Computed values

Crystal & System & Method & Remark & Result \\
\hline
1T-PtSe₂ (monolayer, free-standing), defect: Sb adatom & - & hybrid DFT (HSE06) & such sites, shapes and spins missed their lab check & total spin magnetisation (q = +1) 0.0 μB; distance from Sb to the nearest Pt atom, charge state q = +1 2.58 Å; height of antimony above the surface atomic plane of the 2D layer (charge state +1) 1.17 Å; Bader charge of the Sb atom in charge state +1 0.91 e; total spin magnetisation (q = 0) 1 μB; distance from Sb to the nearest Se atom, charge state q = 0 2.54 Å \\
an O vacancy with added S near the interface of amorphous Al2O3 on amorphous InGaZnO4 & 0.6 Å into the amorphous Al2O3 from interface 1 & hybrid DFT (HSE06) & one site in one model & integrated spin density in charge state +2 0.00 μB; distance from the S atom to its nearest bonded neighbor, O, in the +2 charge state 1.727 Å; q_IAO(S), charge state +2 0.14 e \\
ordinary Si–Si bond with additional S in the vicinity of the interface of SiO₂ with (001) silicon (model 2) & z = 1.9 Å into Si, with z = 0 at interface 1 & hybrid DFT (HSE06) & one site in one model; the passivant doesn't stay bonded at the defect; the defect moves or rebonds away from this site & integrated spin density in charge state 0 0.00 μB; distance from the S atom to its nearest bonded neighbor, Si, in the 0 charge state 2.098 Å; q_IAO(S), charge state 0 -0.36 e \\
O-vacancy complex with 2 N in place of 2 neighboring O, near the interface between amorphous HfO₂ and the amorphous In₂O₃ beneath it & in the amorphous HfO₂, 5.4 Å away from interface 1 & hybrid DFT (HSE06) & one site in one model & integrated spin density in charge state +3 1 μB; largest local magnetic moment by Hirshfeld analysis, on N, charge state +3 0.46 μB \\
O vacancy with added N near the amorphous Al₂O₃/amorphous In₃GaZn₂O₈ interface & in the amorphous Al₂O₃, 0.4 Å away from interface 1 & hybrid DFT (HSE06) & one site in one model & integrated spin density in charge state +1 0.00 μB; distance from the N atom to its nearest bonded neighbor, O, in the +1 charge state 1.561 Å; q_IAO(N), charge state +1 -0.68 e \\
oxygen vacancy with adjacent nitrogen substitution (2 N for 2 O) close to the interface of amorphous SiO₂ on amorphous InGaZnO₄ (model 2) & in the amorphous InGaZnO₄, 3.2 Å away from interface 1 & hybrid DFT (HSE06) & one site in one model; the defect moves or rebonds away from this site & integrated spin density in charge state +2 0.00 μB \\
O vacancy with added S near the amorphous HfO₂/amorphous InGa₃Zn₂O₈ interface & in the amorphous InGa₃Zn₂O₈, 0.7 Å away from interface 1 & hybrid DFT (HSE06) & one site in one model & integrated spin density in charge state +4 0.00 μB; distance from the S atom to its nearest bonded neighbor, O, in the +4 charge state 1.561 Å; q_IAO(S), charge state +4 0.86 e \\
Cr-for-Se substitution in a freestanding 2H-phase MoSe₂ monolayer & - & hybrid DFT (HSE06) & such sites, shapes and spins missed their lab check & total spin magnetisation (q = +1) 5 μB; distance from Cr to the nearest Mo atom, charge state q = +1 2.88 Å; Bader charge of the Cr atom in charge state +1 0.66 e; distance from Cr to the nearest Mo atom, charge state q = 0 2.76 Å; Bader charge of the Cr atom in charge state 0 0.64 e; distance from Cr to the nearest Mo atom, charge state q = -1 2.74 Å \\
Al-site In near the a-Al₂O₃/a-InGaZn₄O₇ interface & at a depth of 0.9 Å in amorphous Al₂O₃ from interface 1, 4-fold coordinated by O & hybrid DFT (HSE06) & one site in one model & integrated spin density in charge state 0 0.00 μB; distance from the In atom to its nearest bonded neighbor, O, in the 0 charge state 2.007 Å; q_IAO(In), charge state 0 1.27 e \\
a Ga dangling bond (backed by two As and one O) with added H near the interface of Al2O3 on Ga-terminated GaAs(001) & 0.5 Å into the GaAs from interface 2, the lower cation-terminated (001) face of GaAs against Al2O3 & hybrid DFT (HSE06) & one site in one model & integrated spin density in charge state 0 0.00 μB \\
adsorbed Cl atom on suspended single-layer penta-PdSe₂ & - & hybrid DFT (HSE06) & such sites, shapes and spins missed their lab check & total spin magnetisation (q = +1) 0.0 μB; distance from Cl to the nearest Se atom, charge state q = +1 2.18 Å; height of chlorine above the surface atomic plane of the 2D layer (charge state +1) 1.84 Å; Bader charge of the Cl atom in charge state +1 -0.29 e; total spin magnetisation (q = 0) 1 μB; distance from Cl to the nearest Pd atom, charge state q = 0 2.44 Å \\
an O vacancy with added F near the interface of amorphous HfO2 on amorphous InGaZn4O7 & 0.6 Å into the amorphous InGaZn4O7 from interface 1 & hybrid DFT (HSE06) & one site in one model & integrated spin density in charge state +1 0.00 μB; distance from the F atom to its nearest bonded neighbor, Ga, in the +1 charge state 1.912 Å; q_IAO(F), charge state +1 -0.51 e \\
free-standing 1T-SnS₂ monolayer with Cu at the Sn site & - & hybrid DFT (HSE06) & the spin is unsure; such sites, shapes and spins missed their lab check & total spin magnetisation (q = +1) 2 μB; total spin magnetisation (q = -1) 2 μB \\
near-interfacial C-site Si in the SiO₂/4H-SiC(11-20) system & site coordinated to 4 Si in the 4H-SiC layer, at a distance of 3.7 Å from interface 2 & hybrid DFT (HSE06) & one site in one model; its depth differs with its charge & integrated spin density in charge state +4 0.00 μB; distance from the Si atom to its nearest bonded neighbor, C, in the +4 charge state 1.859 Å; q_IAO(Si), charge state +4 0.75 e \\
interstitial S inside the layer in free-standing monolayer GaS & - & hybrid DFT (HSE06) & such sites, shapes and spins missed their lab check & total spin magnetisation (q = +2) 0.0 μB; total spin magnetisation (q = +1) 1 μB; total spin magnetisation (q = 0) 0.0 μB; total spin magnetisation (q = -1) 1 μB; total spin magnetisation (q = -2) 0.0 μB \\
Ga vacancy near the interface of Al2O3 on GaN(0001) & depth 3.4 Å in GaN, interface 1 = Ga-polar (0001) GaN meeting Al₂O₃, 4 N nearest neighbours & hybrid DFT (HSE06) & one site in one model & integrated spin density in charge state -3 0.00 μB; smallest N-N interatomic distance across the vacant site (charge state -3) 3.47 Å \\
single hydrogen atom on a suspended graphene membrane with one six-membered ring removed and the 6 pore-rim atoms replaced by nitrogen & at its landing spot on the sheet & RPBE-D3(0) on r²SCAN+rVV10 geometries & the spin state depends on the k-mesh & total m_spin 0.00 μB \\
single O vacancy in the near-interface region of an amorphous Al₂O₃/(-201)-oriented β-Ga₂O₃ structure & at a depth of 4.4 Å in amorphous Al₂O₃ from interface 2, 3-fold coordinated by Al & hybrid DFT (HSE06) & one site in one model & integrated spin density in charge state +2 0.00 μB; smallest Al-Al interatomic distance across the vacant site (charge state +2) 3.02 Å \\
additional Mo atom dissolved in a-SiC:H (42% H) & q = +1, average of the lowest-energy sites of the cells & DFT (r2SCAN) & the glass is a bond-switching model & N↑ − N↓ 1 μB \\
an O vacancy with 2 Al in place of 2 Hf beside it near the interface of monoclinic HfO2(001) on amorphous SiO2 & 0.7 Å into the monoclinic HfO2 from interface 1 & hybrid DFT (HSE06) & one site in one model & integrated spin density in charge state +2 0.00 μB \\
W-for-Mo substitution in a freestanding 2H-phase MoTe₂ monolayer & - & hybrid DFT (HSE06) & such sites, shapes and spins missed their lab check & total spin magnetisation (q = 0) 0.0 μB; distance from W to the nearest Te atom, charge state q = 0 2.71 Å; Bader charge of the W atom in charge state 0 0.72 e \\
Mo on W's site beside a vacancy of S in free-standing monolayer 2H-WS2 & - & hybrid DFT (HSE06) & such sites, shapes and spins missed their lab check & total spin magnetisation (q = 0) 0.0 μB; distance from Mo to the nearest S atom, charge state q = 0 2.38 Å; Bader charge of the Mo atom in charge state 0 1.12 e; total spin magnetisation (q = -1) 1 μB; distance from Mo to the nearest S atom, charge state q = -1 2.38 Å; Bader charge of the Mo atom in charge state -1 1.12 e \\
V_N defect in the interface region of Si₂N₂O on Si(001) & Δz = 0.4 Å into Si from interface 2, site with coordination 3 (all Si) & hybrid DFT (HSE06) & one site in one model & integrated spin density in charge state +1 0.00 μB; smallest Si-Si interatomic distance across the vacant site (charge state +1) 2.51 Å \\
vacant Ge site near the interface between a pseudomorphic Si₀.₅Ge₀.₅ layer and its Si(001) substrate & d_int = 2.1 Å in Si₀.₅Ge₀.₅ (interface #1), 1NN shell: 2 Ge, 2 Si & hybrid DFT (HSE06) & one site in one model & integrated spin density in charge state -2 0.00 μB; smallest Si-Si interatomic distance across the vacant site (charge state -2) 2.59 Å \\